Relaxed structures from a DFT study of F on O's site next to In on Hf's site in HfO2 (P21/c)

They can include metastable forms and reference structures, such as a clean host or a free molecule. Learned potentials proposed many of the starting structures, and made any amorphous part.

A periodic cell (FHf47InO95, charge +1, net moment 1 μB), relaxed in HSE06:
144
Lattice="-4.2463 10.3485 -5.2284 4.2463 10.3485 5.2284 11.134 -5.1742 -5.2284" pbc="T T T"
In 7.711 7.694 -8.962
O 6.29 6.416 -7.894
O 6.67 3.895 -7.72
O 6.652 9.139 -7.707
O 8.53 1.721 -7.058
O 3.409 6.873 -7.048
F 8.62 6.823 -6.948
Hf 5.085 2.785 -6.766
Hf -0.007 7.979 -6.765
Hf 5.113 7.975 -6.75
Hf 7.329 0.22 -6.322
Hf 7.26 5.306 -6.261
Hf 2.217 5.384 -6.324
Hf 2.232 10.564 -6.328
Hf 7.338 10.568 -6.314
O 9.021 -0.879 -6.032
O 3.931 4.285 -6.011
O 9.037 4.311 -6.027
O 9.052 9.425 -6.028
O -1.184 9.474 -6.001
O 3.935 9.473 -6.027
O 10.905 -3.87 -5.39
O 5.758 1.344 -5.338
O 10.888 1.363 -5.347
O 0.653 6.502 -5.347
O 5.747 6.496 -5.322
O 10.903 6.532 -5.342
O 0.633 11.661 -5.329
O 5.773 11.679 -5.345
O 10.9 11.693 -5.338
O 6.249 3.854 -5.111
O 1.16 8.996 -5.118
O 6.246 9.011 -5.107
O 8.082 6.073 -4.454
O 8.073 0.895 -4.441
O 2.955 6.028 -4.423
O -2.14 11.196 -4.364
O 2.955 11.219 -4.432
O 8.094 11.229 -4.439
Hf 9.772 -0.194 -4.147
Hf 4.656 4.954 -4.118
Hf 9.794 4.974 -4.139
Hf -0.324 10.082 -4.133
Hf 4.679 10.131 -4.138
Hf 9.793 10.129 -4.141
Hf 9.816 15.329 -4.137
Hf 6.896 2.374 -3.687
Hf 12.017 2.378 -3.708
Hf 1.799 7.52 -3.694
Hf 6.895 7.549 -3.69
Hf 12.032 7.55 -3.691
Hf 1.797 12.722 -3.702
Hf 6.9 12.722 -3.71
Hf 12.019 12.725 -3.7
O 8.62 -1.712 -3.411
O 3.483 3.449 -3.387
O 8.605 3.486 -3.409
O 3.5 8.629 -3.414
O 8.608 8.647 -3.402
O -1.671 8.736 -3.404
O -1.569 13.756 -3.38
O 3.5 13.812 -3.414
O 8.614 13.822 -3.416
O 5.327 1.258 -2.717
O 10.448 1.279 -2.735
O 0.195 6.442 -2.73
O 5.326 6.426 -2.718
O 10.453 6.434 -2.729
O 0.22 11.593 -2.717
O 5.327 11.605 -2.733
O 10.454 11.6 -2.733
O 5.334 16.782 -2.732
O 5.811 -1.253 -2.503
O 0.681 3.92 -2.513
O 5.799 3.915 -2.495
O 10.936 3.925 -2.504
O 0.696 9.078 -2.506
O 5.805 9.092 -2.494
O 10.927 9.092 -2.507
O 0.719 14.28 -2.485
O 5.812 14.267 -2.503
O 7.653 1.708 -1.822
O 12.773 1.7 -1.825
O 2.524 6.878 -1.813
O 7.648 6.877 -1.816
O 12.775 6.879 -1.827
O 7.638 12.048 -1.827
O 2.52 12.069 -1.81
O 2.527 17.245 -1.827
O 2.498 1.707 -1.74
Hf -0.901 2.809 -1.533
Hf 4.23 2.799 -1.509
Hf 9.369 2.81 -1.531
Hf -0.9 7.992 -1.522
Hf 4.239 7.969 -1.524
Hf 9.358 7.978 -1.524
Hf -0.775 13.208 -1.51
Hf 4.241 13.152 -1.527
Hf 1.301 0.175 -1.14
Hf 1.319 5.391 -1.088
Hf 6.464 5.385 -1.083
Hf 11.596 5.389 -1.085
Hf 1.345 10.567 -1.078
Hf 6.454 10.559 -1.083
Hf 1.36 15.772 -1.08
O 3.037 4.295 -0.787
O 8.175 4.293 -0.793
O 13.312 4.292 -0.788
O 3.048 9.47 -0.804
O 8.171 9.472 -0.79
O 3.061 14.659 -0.798
O 4.889 6.497 -0.11
O 10.028 6.505 -0.114
O 4.888 11.678 -0.119
O 5.36 3.832 0.118
O 10.497 3.845 0.109
O 0.179 3.908 0.054
O 0.225 9.039 0.106
O 5.362 9.012 0.113
O 10.489 9.024 0.112
O 0.261 14.217 0.111
O 5.372 14.183 0.114
O 0.264 19.389 0.124
O 2.059 6.034 0.807
O 7.211 6.052 0.797
O 12.353 6.065 0.795
O 2.079 11.228 0.795
O 7.197 11.228 0.814
O 2.102 16.441 0.792
Hf 3.779 4.955 1.084
Hf 8.928 4.962 1.083
Hf 3.788 10.13 1.074
Hf 8.917 10.137 1.088
Hf 3.803 15.312 1.083
Hf 6.022 7.538 1.517
Hf 11.151 7.55 1.522
Hf 6.011 12.725 1.53
O 2.605 8.636 1.812
O 7.731 8.647 1.821
O 2.607 13.824 1.813
O 4.451 6.428 2.501
O 4.457 11.596 2.48
O 4.917 9.083 2.72
Hf 3.337 7.967 3.697

A periodic cell (FHf47InO95), relaxed in HSE06:
144
Lattice="-4.2463 10.3485 -5.2284 4.2463 10.3485 5.2284 11.134 -5.1742 -5.2284" pbc="T T T"
In 7.788 7.629 -9
O 6.288 6.411 -7.892
O 6.677 3.889 -7.719
O 6.668 9.125 -7.72
O 3.412 6.873 -7.051
O 8.517 1.714 -7.037
F 8.617 6.843 -6.927
Hf 5.089 2.785 -6.767
Hf -0.001 7.988 -6.753
Hf 5.128 7.973 -6.764
Hf 7.333 0.214 -6.314
Hf 7.264 5.307 -6.272
Hf 2.216 5.39 -6.319
Hf 2.217 10.556 -6.313
Hf 7.346 10.558 -6.323
O 9.028 -0.884 -6.03
O 3.931 4.291 -6.015
O 9.046 4.321 -6.045
O 9.051 9.423 -6.005
O -1.192 9.474 -6.028
O 3.935 9.466 -6.028
O 10.838 -3.88 -5.403
O 5.778 11.674 -5.353
O 5.762 1.341 -5.337
O 10.892 1.347 -5.347
O 0.647 6.508 -5.344
O 5.752 6.499 -5.324
O 10.903 6.524 -5.34
O 0.65 11.679 -5.339
O 10.899 11.674 -5.341
O 6.248 3.854 -5.115
O 1.124 9.021 -5.117
O 6.25 9.007 -5.111
O 8.079 6.062 -4.45
O 8.076 0.878 -4.429
O 2.951 6.053 -4.427
O -2.182 11.185 -4.418
O 2.969 11.226 -4.436
O 8.094 11.227 -4.437
Hf 9.793 -0.215 -4.147
Hf 4.65 4.964 -4.124
Hf 9.796 4.968 -4.144
Hf -0.476 10.147 -4.145
Hf 4.679 10.127 -4.147
Hf 9.795 10.128 -4.137
Hf 9.827 15.33 -4.138
Hf 6.898 2.364 -3.688
Hf 12.023 2.375 -3.705
Hf 6.895 7.545 -3.691
Hf 12.031 7.542 -3.693
Hf 1.768 7.556 -3.7
Hf 1.787 12.715 -3.709
Hf 6.904 12.722 -3.712
Hf 12.026 12.715 -3.698
O 8.621 -1.718 -3.414
O 3.484 3.466 -3.4
O 8.608 3.476 -3.417
O -1.633 8.622 -3.415
O 3.489 8.642 -3.411
O 8.607 8.642 -3.399
O 3.498 13.808 -3.417
O 8.615 13.82 -3.412
O -1.572 13.827 -3.333
O 5.327 1.252 -2.722
O 10.452 1.272 -2.738
O 0.2 6.435 -2.728
O 5.324 6.428 -2.719
O 10.446 6.428 -2.732
O 0.202 11.62 -2.718
O 5.332 11.603 -2.738
O 10.448 11.595 -2.727
O 5.334 16.779 -2.728
O 5.814 -1.257 -2.502
O 0.681 3.921 -2.52
O 5.799 3.916 -2.496
O 10.93 3.92 -2.501
O 0.676 9.098 -2.497
O 5.803 9.088 -2.498
O 10.927 9.087 -2.504
O 0.741 14.283 -2.479
O 5.811 14.267 -2.504
O 2.514 1.71 -1.815
O 7.648 1.707 -1.82
O 12.781 1.691 -1.828
O 2.52 6.884 -1.821
O 7.646 6.875 -1.816
O 12.761 6.88 -1.825
O 7.639 12.048 -1.828
O 2.521 12.058 -1.818
O 2.529 17.249 -1.817
Hf -0.9 2.8 -1.537
Hf 4.226 2.799 -1.518
Hf 9.364 2.802 -1.532
Hf -0.899 7.981 -1.532
Hf 4.228 7.974 -1.525
Hf 9.359 7.973 -1.525
Hf 4.24 13.15 -1.532
Hf -0.768 13.219 -1.508
Hf 1.328 0.222 -1.074
Hf 1.323 5.389 -1.092
Hf 6.458 5.386 -1.08
Hf 11.593 5.383 -1.082
Hf 1.338 10.561 -1.086
Hf 6.454 10.558 -1.088
Hf 1.366 15.77 -1.08
O 3.037 4.287 -0.782
O 8.173 4.293 -0.796
O 13.293 4.28 -0.785
O 3.046 9.468 -0.794
O 8.172 9.468 -0.796
O 3.067 14.654 -0.801
O 4.892 6.511 -0.113
O 10.021 6.502 -0.113
O 4.888 11.677 -0.124
O 5.361 3.844 0.122
O 10.488 3.84 0.11
O 0.198 3.885 0.052
O 0.224 9.031 0.114
O 5.364 9.021 0.117
O 10.486 9.018 0.114
O 0.264 14.209 0.113
O 5.374 14.189 0.107
O 0.234 19.355 0.123
O 2.073 6.054 0.791
O 7.206 6.053 0.802
O 12.341 6.051 0.801
O 2.078 11.224 0.797
O 7.207 11.231 0.79
O 2.089 16.405 0.802
Hf 3.785 4.963 1.09
Hf 8.922 4.961 1.085
Hf 3.793 10.133 1.092
Hf 8.917 10.134 1.086
Hf 3.806 15.305 1.085
Hf 11.152 7.543 1.526
Hf 6.02 7.553 1.528
Hf 6.017 12.718 1.524
O 2.603 8.643 1.822
O 7.738 8.644 1.817
O 2.606 13.815 1.808
O 4.456 6.433 2.502
O 4.451 11.61 2.481
O 4.92 9.092 2.734
Hf 3.351 7.977 3.706

A periodic cell (FHf47InO95, charge -2), relaxed in HSE06:
144
Lattice="-4.2463 10.3485 -5.2284 4.2463 10.3485 5.2284 11.134 -5.1742 -5.2284" pbc="T T T"
Hf 7.835 7.527 -9.003
F 8.519 5.537 -8.031
O 6.239 6.474 -7.931
O 6.627 3.884 -7.715
O 6.698 9.118 -7.727
O 8.524 1.704 -7.044
O 3.415 6.885 -7.042
Hf 5.099 2.793 -6.758
Hf 5.155 7.98 -6.757
Hf -0.06 7.967 -6.746
In 9.525 7.664 -6.523
Hf 7.338 0.215 -6.31
Hf 7.36 5.334 -6.308
Hf 2.212 5.405 -6.312
Hf 2.211 10.56 -6.295
Hf 7.355 10.593 -6.301
O 9.054 -0.885 -6.017
O 9.062 4.245 -5.961
O 3.929 4.305 -6.03
O -1.244 9.444 -6.035
O 3.927 9.454 -6.017
O 9.103 9.672 -6.013
O 10.91 -3.866 -5.352
O 0.67 11.684 -5.374
O 5.771 1.332 -5.343
O 10.897 1.303 -5.349
O 0.641 6.521 -5.34
O 5.784 6.501 -5.34
O 10.918 6.451 -5.253
O 5.755 11.692 -5.339
O 10.898 11.726 -5.324
O 6.254 3.847 -5.126
O 1.072 9.046 -5.083
O 6.256 9.02 -5.117
O -1.966 11.533 -4.796
O 8.091 0.873 -4.428
O 8.071 5.983 -4.384
O 2.958 6.071 -4.435
O 2.967 11.226 -4.433
O 8.057 11.241 -4.387
Hf 4.671 4.971 -4.151
Hf 9.812 -0.217 -4.132
Hf 9.83 4.943 -4.103
Hf 4.659 10.134 -4.148
Hf 9.812 10.147 -4.138
Hf -0.526 10.175 -4.148
Hf 9.816 15.311 -4.122
Hf 6.907 2.365 -3.698
Hf 12.042 2.366 -3.7
Hf 6.909 7.532 -3.708
Hf 1.747 7.568 -3.69
Hf 12.011 7.565 -3.714
Hf 1.717 12.731 -3.672
Hf 6.884 12.731 -3.699
Hf 12.05 12.712 -3.714
O -1.564 8.543 -3.455
O 8.614 -1.696 -3.398
O 8.619 3.44 -3.391
O 3.487 3.487 -3.439
O 3.479 8.639 -3.404
O 8.64 8.601 -3.447
O -1.699 13.838 -3.428
O 3.516 13.787 -3.433
O 8.595 13.829 -3.414
O 0.254 11.519 -2.766
O 5.342 1.243 -2.748
O 10.453 1.273 -2.737
O 0.214 6.402 -2.722
O 5.324 6.423 -2.727
O 10.451 6.434 -2.689
O 5.328 11.594 -2.731
O 10.461 11.602 -2.718
O 5.326 16.776 -2.72
O 0.814 14.338 -2.613
O 5.78 -1.271 -2.474
O 0.693 3.9 -2.5
O 5.8 3.909 -2.517
O 10.93 3.931 -2.481
O 0.687 9.047 -2.452
O 5.806 9.075 -2.511
O 5.807 14.276 -2.496
O 10.92 9.081 -2.447
O 2.582 1.641 -2
O 7.644 1.7 -1.816
O 12.742 1.784 -1.792
O 2.528 6.865 -1.819
O 7.634 6.887 -1.814
O 12.781 6.877 -1.818
O 2.534 12.051 -1.822
O 7.63 12.066 -1.819
O 2.492 17.199 -1.827
Hf -0.899 2.803 -1.538
Hf 4.226 2.786 -1.547
Hf 9.354 2.802 -1.521
Hf -0.877 7.955 -1.519
Hf 4.228 7.976 -1.523
Hf 9.36 7.963 -1.519
Hf 4.221 13.157 -1.543
Hf 1.345 0.254 -1.157
Hf 1.353 5.376 -1.087
Hf 6.44 5.38 -1.083
Hf 11.596 5.4 -1.069
Hf 1.304 10.597 -1.101
Hf 6.456 10.556 -1.108
Hf 1.259 15.652 -1.099
O 3.034 4.257 -0.798
O 8.173 4.305 -0.803
O 13.316 4.315 -0.773
O 3.038 9.468 -0.801
O 8.182 9.471 -0.817
O 3.044 14.64 -0.801
O 4.885 6.503 -0.108
O 10.022 6.513 -0.094
O 4.897 11.685 -0.134
O 0.228 3.813 0.11
O 5.356 3.833 0.068
O 10.487 3.856 0.118
O 0.248 8.992 0.136
O 5.363 9.016 0.103
O 10.482 9.022 0.145
O 5.363 14.214 0.097
O 0.27 19.404 0.132
O 0.297 14.269 0.232
O 7.22 11.234 0.736
O 2.079 6.054 0.799
O 7.203 6.052 0.79
O 12.348 6.072 0.809
O 2.111 11.268 0.78
O 2.084 16.395 0.796
Hf 3.792 4.897 1.138
Hf 8.907 4.954 1.092
Hf 3.778 10.136 1.064
Hf 8.907 10.126 1.089
Hf 3.777 15.311 1.077
Hf 5.992 7.521 1.538
Hf 6.024 12.724 1.476
Hf 11.146 7.553 1.552
O 7.712 8.638 1.813
O 2.597 8.665 1.825
O 2.619 13.817 1.83
O 4.39 6.449 2.512
O 4.449 11.614 2.476
O 4.917 9.09 2.707
Hf 3.363 7.989 3.712

A periodic cell (FHf47InO95, charge +1, net moment 1 μB), relaxed in DD-r2SCAN (22% exact exchange):
144
Lattice="-4.2408 10.328 -5.2028 4.2408 10.328 5.2028 11.0645 -5.164 -5.2028" pbc="T T T"
In 7.642 7.682 -8.915
O 6.229 6.403 -7.853
O 6.62 3.891 -7.686
O 6.603 9.123 -7.673
O 8.45 1.739 -7.002
O 3.355 6.881 -6.994
F 8.531 6.841 -6.897
Hf 5.041 2.777 -6.731
Hf -0.028 7.96 -6.73
Hf 5.068 7.957 -6.716
Hf 7.271 0.216 -6.289
Hf 2.184 5.37 -6.292
Hf 2.199 10.541 -6.297
Hf 7.279 10.545 -6.282
Hf 7.206 5.296 -6.233
O 8.972 -0.856 -6.02
O 3.907 4.298 -5.999
O 8.99 4.33 -6.018
O 9 9.424 -6.013
O -1.186 9.476 -5.984
O 3.912 9.476 -6.016
O 10.833 -3.859 -5.353
O 5.705 1.343 -5.306
O 10.81 1.361 -5.313
O 0.626 6.492 -5.315
O 5.697 6.487 -5.291
O 10.824 6.522 -5.31
O 0.605 11.64 -5.297
O 5.72 11.659 -5.313
O 10.822 11.673 -5.306
O 6.207 3.844 -5.09
O 1.144 8.976 -5.097
O 6.205 8.992 -5.086
O 8.002 0.87 -4.397
O 2.91 5.994 -4.381
O 8.016 6.044 -4.414
O 2.909 11.174 -4.39
O 8.025 11.188 -4.398
O -2.156 11.163 -4.316
Hf 9.713 -0.19 -4.125
Hf 4.622 4.946 -4.097
Hf 9.735 4.969 -4.118
Hf -0.331 10.06 -4.109
Hf 4.643 10.114 -4.116
Hf 9.733 10.113 -4.118
Hf 9.755 15.302 -4.114
Hf 6.848 2.373 -3.668
Hf 11.944 2.377 -3.689
Hf 1.777 7.507 -3.675
Hf 6.846 7.538 -3.67
Hf 11.958 7.54 -3.673
Hf 1.773 12.7 -3.684
Hf 6.852 12.701 -3.69
Hf 11.948 12.703 -3.679
O 8.583 -1.73 -3.412
O 3.469 3.422 -3.388
O 8.566 3.46 -3.411
O 3.487 8.589 -3.415
O 8.567 8.611 -3.4
O -1.659 8.696 -3.401
O -1.562 13.707 -3.382
O 3.485 13.762 -3.416
O 8.574 13.775 -3.416
O 5.285 1.254 -2.697
O 10.38 1.275 -2.715
O 0.177 6.428 -2.71
O 5.284 6.411 -2.699
O 10.386 6.42 -2.709
O 0.2 11.565 -2.698
O 5.284 11.58 -2.713
O 10.387 11.576 -2.713
O 5.291 16.747 -2.713
O 5.779 -1.248 -2.494
O 0.675 3.915 -2.505
O 5.768 3.91 -2.487
O 10.88 3.92 -2.496
O 0.694 9.061 -2.497
O 5.773 9.077 -2.485
O 10.87 9.077 -2.498
O 5.78 14.242 -2.495
O 0.71 14.252 -2.478
O 7.593 1.728 -1.792
O 12.689 1.717 -1.796
O 2.49 6.886 -1.784
O 7.588 6.884 -1.788
O 12.691 6.886 -1.798
O 7.578 12.045 -1.798
O 2.483 12.067 -1.782
O 2.491 17.233 -1.798
O 2.464 1.724 -1.715
Hf -0.9 2.801 -1.523
Hf 4.203 2.79 -1.501
Hf 9.318 2.802 -1.522
Hf -0.901 7.973 -1.514
Hf 4.213 7.951 -1.515
Hf 9.307 7.959 -1.515
Hf 4.215 13.123 -1.518
Hf -0.779 13.178 -1.504
Hf 1.288 0.174 -1.136
Hf 1.306 5.377 -1.082
Hf 6.424 5.371 -1.076
Hf 11.532 5.375 -1.08
Hf 1.331 10.543 -1.072
Hf 6.416 10.535 -1.077
Hf 1.346 15.737 -1.075
O 3.033 4.307 -0.801
O 8.146 4.306 -0.807
O 13.258 4.305 -0.802
O 3.044 9.473 -0.818
O 8.141 9.473 -0.802
O 3.056 14.65 -0.812
O 4.855 6.486 -0.103
O 9.97 6.495 -0.107
O 4.854 11.657 -0.112
O 5.338 3.823 0.113
O 10.451 3.836 0.104
O 0.182 3.897 0.051
O 0.228 9.019 0.102
O 5.34 8.992 0.109
O 10.442 9.004 0.108
O 0.264 14.187 0.106
O 5.35 14.154 0.108
O 0.271 19.351 0.121
O 2.034 6.001 0.823
O 7.16 6.019 0.813
O 12.278 6.032 0.811
O 2.053 11.185 0.81
O 7.147 11.185 0.829
O 2.077 16.387 0.807
Hf 3.761 4.947 1.081
Hf 8.886 4.956 1.079
Hf 3.771 10.114 1.07
Hf 8.876 10.121 1.084
Hf 3.787 15.285 1.079
Hf 5.993 7.526 1.511
Hf 11.098 7.539 1.516
Hf 5.983 12.703 1.523
O 2.61 8.598 1.786
O 7.71 8.61 1.796
O 2.612 13.776 1.787
O 4.428 6.412 2.495
O 4.432 11.572 2.475
O 4.905 9.068 2.702
Hf 3.331 7.949 3.681

A periodic cell (FHf47InO95), relaxed in DD-r2SCAN (22% exact exchange):
144
Lattice="-4.2408 10.328 -5.2028 4.2408 10.328 5.2028 11.0645 -5.164 -5.2028" pbc="T T T"
In 7.721 7.613 -8.954
O 6.226 6.397 -7.851
O 6.627 3.884 -7.687
O 6.622 9.105 -7.687
O 8.438 1.734 -6.983
O 3.36 6.88 -6.998
F 8.529 6.861 -6.876
Hf 5.046 2.777 -6.732
Hf -0.021 7.969 -6.718
Hf 5.085 7.953 -6.731
Hf 7.276 0.211 -6.282
Hf 2.184 5.377 -6.288
Hf 2.185 10.532 -6.282
Hf 7.288 10.534 -6.292
Hf 7.212 5.296 -6.246
O 8.98 -0.86 -6.02
O 3.908 4.303 -6.004
O 9.001 4.34 -6.04
O 9 9.422 -5.99
O -1.19 9.478 -6.016
O 3.912 9.468 -6.017
O 10.765 -3.867 -5.367
O 5.71 1.34 -5.304
O 10.815 1.346 -5.315
O 0.621 6.497 -5.312
O 5.704 6.488 -5.294
O 10.825 6.514 -5.309
O 0.623 11.658 -5.306
O 5.726 11.654 -5.321
O 10.822 11.652 -5.309
O 6.208 3.843 -5.094
O 1.109 9.001 -5.096
O 6.21 8.988 -5.091
O 8.008 0.855 -4.387
O 2.908 6.02 -4.386
O 8.014 6.033 -4.413
O -2.201 11.143 -4.372
O 2.925 11.183 -4.395
O 8.025 11.185 -4.396
Hf 9.736 -0.212 -4.126
Hf 4.617 4.957 -4.104
Hf 9.737 4.963 -4.124
Hf -0.485 10.13 -4.122
Hf 4.645 10.111 -4.125
Hf 9.736 10.112 -4.115
Hf 9.766 15.302 -4.116
Hf 6.851 2.363 -3.67
Hf 11.95 2.373 -3.687
Hf 1.746 7.545 -3.681
Hf 6.848 7.533 -3.673
Hf 11.959 7.531 -3.674
Hf 1.765 12.693 -3.691
Hf 6.856 12.7 -3.693
Hf 11.954 12.693 -3.68
O 8.584 -1.736 -3.416
O 3.472 3.437 -3.402
O 8.569 3.45 -3.42
O -1.62 8.582 -3.419
O 3.475 8.604 -3.412
O 8.568 8.605 -3.399
O 3.485 13.76 -3.418
O 8.575 13.773 -3.412
O -1.564 13.78 -3.334
O 5.285 1.248 -2.703
O 10.385 1.266 -2.719
O 0.183 6.42 -2.709
O 5.283 6.413 -2.701
O 10.38 6.413 -2.712
O 0.185 11.594 -2.699
O 5.289 11.578 -2.718
O 10.382 11.57 -2.707
O 5.292 16.744 -2.709
O 5.783 -1.253 -2.494
O 0.676 3.916 -2.511
O 5.769 3.91 -2.488
O 10.875 3.914 -2.494
O 0.671 9.083 -2.49
O 5.772 9.073 -2.49
O 10.871 9.072 -2.496
O 5.78 14.241 -2.496
O 0.733 14.256 -2.473
O 2.48 1.728 -1.785
O 7.589 1.725 -1.792
O 12.698 1.706 -1.801
O 2.486 6.892 -1.792
O 7.588 6.881 -1.789
O 12.678 6.887 -1.797
O 7.58 12.046 -1.799
O 2.487 12.055 -1.79
O 2.495 17.237 -1.788
Hf -0.899 2.792 -1.527
Hf 4.202 2.79 -1.509
Hf 9.314 2.794 -1.524
Hf -0.899 7.962 -1.524
Hf 4.204 7.956 -1.517
Hf 9.309 7.954 -1.516
Hf 4.215 13.121 -1.523
Hf -0.771 13.189 -1.502
Hf 1.315 0.219 -1.066
Hf 1.31 5.375 -1.087
Hf 6.42 5.372 -1.074
Hf 11.53 5.369 -1.077
Hf 1.324 10.537 -1.08
Hf 6.417 10.534 -1.082
Hf 1.353 15.735 -1.074
O 3.033 4.3 -0.796
O 8.144 4.306 -0.81
O 13.238 4.291 -0.799
O 3.042 9.471 -0.808
O 8.143 9.47 -0.809
O 3.063 14.646 -0.815
O 4.86 6.5 -0.106
O 9.964 6.491 -0.106
O 4.856 11.656 -0.116
O 0.203 3.875 0.049
O 5.341 3.834 0.117
O 10.442 3.831 0.105
O 0.228 9.01 0.108
O 5.343 9.001 0.113
O 10.441 8.998 0.109
O 0.268 14.179 0.108
O 5.353 14.158 0.102
O 0.238 19.315 0.117
O 2.05 6.022 0.806
O 7.157 6.021 0.818
O 12.267 6.018 0.816
O 2.053 11.181 0.813
O 7.158 11.187 0.806
O 2.064 16.35 0.818
Hf 3.769 4.956 1.086
Hf 8.881 4.954 1.082
Hf 3.778 10.117 1.088
Hf 8.877 10.117 1.083
Hf 3.79 15.278 1.081
Hf 5.992 7.541 1.521
Hf 11.1 7.532 1.519
Hf 5.989 12.696 1.518
O 2.609 8.605 1.795
O 7.719 8.605 1.791
O 2.613 13.767 1.781
O 4.433 6.417 2.496
O 4.429 11.585 2.476
O 4.909 9.077 2.717
Hf 3.345 7.958 3.689

A periodic cell (FHf47InO95, charge -2), relaxed in DD-r2SCAN (22% exact exchange):
144
Lattice="-4.2408 10.328 -5.2028 4.2408 10.328 5.2028 11.0645 -5.164 -5.2028" pbc="T T T"
Hf 7.772 7.516 -8.953
F 8.469 5.513 -8.009
O 6.191 6.457 -7.886
O 6.583 3.879 -7.677
O 6.653 9.1 -7.692
O 8.452 1.722 -6.987
O 3.369 6.89 -6.989
Hf 5.062 2.786 -6.72
Hf -0.075 7.952 -6.706
Hf 5.113 7.962 -6.721
In 9.482 7.652 -6.5
Hf 7.286 0.212 -6.276
Hf 7.318 5.329 -6.278
Hf 2.184 5.392 -6.279
Hf 2.181 10.536 -6.259
Hf 7.307 10.564 -6.268
O 9.01 -0.862 -6.002
O 3.908 4.317 -6.016
O -1.244 9.443 -6.012
O 3.906 9.455 -6.001
O 9.059 9.657 -5.996
O 9.019 4.255 -5.939
O 10.837 -3.856 -5.318
O 5.725 1.332 -5.308
O 10.826 1.305 -5.313
O 0.619 6.511 -5.305
O 5.74 6.491 -5.31
O 0.649 11.663 -5.336
O 5.711 11.669 -5.305
O 10.827 11.706 -5.288
O 10.845 6.444 -5.223
O 6.219 3.838 -5.102
O 1.056 9.03 -5.057
O 6.22 9.001 -5.094
O -1.967 11.526 -4.78
O 8.028 0.852 -4.385
O 2.921 6.044 -4.396
O 2.93 11.186 -4.389
O 8.007 5.95 -4.338
O 7.995 11.193 -4.345
Hf 9.757 -0.213 -4.108
Hf 9.773 4.936 -4.076
Hf 4.642 4.965 -4.129
Hf 4.63 10.118 -4.123
Hf 9.757 10.127 -4.115
Hf -0.546 10.166 -4.119
Hf 9.762 15.284 -4.097
Hf 6.863 2.364 -3.676
Hf 11.974 2.365 -3.677
Hf 6.868 7.52 -3.689
Hf 1.727 7.558 -3.67
Hf 11.942 7.553 -3.693
Hf 6.844 12.708 -3.679
Hf 11.98 12.693 -3.69
Hf 1.696 12.708 -3.649
O 8.58 -1.713 -3.397
O 8.585 3.412 -3.387
O 3.477 3.465 -3.438
O -1.555 8.513 -3.447
O 3.467 8.604 -3.401
O 8.605 8.565 -3.442
O 3.499 13.744 -3.428
O -1.683 13.798 -3.403
O 8.563 13.78 -3.414
O 5.305 1.239 -2.725
O 10.393 1.266 -2.713
O 0.202 6.39 -2.7
O 5.288 6.409 -2.707
O 10.39 6.418 -2.668
O 0.225 11.508 -2.735
O 5.291 11.57 -2.711
O 10.399 11.576 -2.696
O 5.288 16.743 -2.698
O 0.806 14.311 -2.593
O 5.754 -1.266 -2.463
O 0.691 3.895 -2.491
O 5.772 3.902 -2.503
O 10.88 3.924 -2.469
O 5.779 9.06 -2.502
O 5.78 14.25 -2.487
O 0.681 9.038 -2.442
O 10.869 9.064 -2.439
O 2.559 1.649 -1.989
O 7.59 1.716 -1.785
O 12.667 1.796 -1.761
O 2.501 6.868 -1.792
O 7.581 6.894 -1.784
O 12.702 6.884 -1.787
O 2.505 12.044 -1.794
O 7.577 12.064 -1.791
O 2.466 17.184 -1.798
Hf -0.895 2.796 -1.528
Hf 4.203 2.776 -1.535
Hf 9.309 2.792 -1.508
Hf -0.872 7.939 -1.507
Hf 9.314 7.945 -1.507
Hf 4.207 7.957 -1.514
Hf 4.198 13.129 -1.533
Hf 1.335 0.255 -1.153
Hf 1.343 5.363 -1.078
Hf 6.407 5.367 -1.075
Hf 11.538 5.385 -1.059
Hf 6.424 10.533 -1.103
Hf 1.293 10.574 -1.09
Hf 1.253 15.622 -1.089
O 3.027 4.259 -0.8
O 8.148 4.316 -0.813
O 13.266 4.325 -0.783
O 3.036 9.466 -0.81
O 8.157 9.471 -0.829
O 3.042 14.631 -0.809
O 4.855 6.49 -0.101
O 9.97 6.502 -0.085
O 4.868 11.663 -0.128
O 0.237 3.806 0.109
O 5.337 3.825 0.071
O 10.445 3.846 0.116
O 0.258 8.975 0.136
O 5.348 8.996 0.1
O 10.44 9.003 0.142
O 5.345 14.185 0.093
O 0.282 19.368 0.131
O 0.301 14.233 0.223
O 7.178 11.194 0.745
O 2.061 6.025 0.815
O 7.161 6.023 0.805
O 12.279 6.04 0.827
O 2.091 11.225 0.798
O 2.065 16.345 0.816
Hf 3.78 4.892 1.139
Hf 8.871 4.948 1.091
Hf 3.767 10.118 1.061
Hf 8.872 10.11 1.086
Hf 3.766 15.285 1.076
Hf 5.969 7.511 1.533
Hf 11.096 7.541 1.548
Hf 6.001 12.703 1.466
O 2.606 8.628 1.804
O 7.694 8.607 1.794
O 2.626 13.771 1.807
O 4.375 6.435 2.508
O 4.43 11.592 2.469
O 4.91 9.075 2.691
Hf 3.362 7.972 3.699
